monoclinic hafnium oxide (space group P2_1/c, monoclinic), Ca–Si defect pair (Ca_Hf–Si_Hf), charge -1, spin 1/2, about C1 symmetry, nucleus: O with 1 Si at 1.73 Å, 1 Hf at 2.24 Å and 1 Ca at 2.78 Å, with the most spin | hybrid DFT (HSE06) (remark: this charge is never the stable one) | ¹⁷O principal hyperfine coupling constant (smallest in magnitude) 9.67 MHz | ¹⁷O principal hyperfine coupling constant (middle by magnitude) 10.1 MHz | largest-magnitude principal value of the ¹⁷O hyperfine tensor -234 MHz | core spin-polarisation contribution to A_iso(¹⁷O) 69.4 MHz